Compound, Space group, Functional, Volume [Å³/atom]
monoclinic Ca2Cu4Se3S, Cm, GGA-PBEsol, 18.3